Computed values

At the DFT-PBE level, SnGeSi2O8 (C2, #5) (-2.4% biaxial strain in the (100) plane) shows a CBM effective mass of 0.61 m_0. At the DFT-PBE level, GeSi5N8 (Pm, #6) (+1.6% uniaxial strain along [100], other dimensions held) shows an average nearest-neighbor distance ⟨dNN⟩ of 1.758 angstrom, a shortest Si–X distance (X in the first shell) of 1.730 angstrom and a longest center-to-vertex distance in the Si coordination polyhedron of 1.779 angstrom. According to DFT-PBEsol, a sheet of YNbSe6 (remark: doubtful) has a work function Φ of 5.52 eV. At the SevenNet-l3i5 (machine-learned potential) level, CdZnO2 (P3m1, #156) (-0.75% biaxial strain in the (10-10) plane) shows a volume of 14.6 Å^3/atom.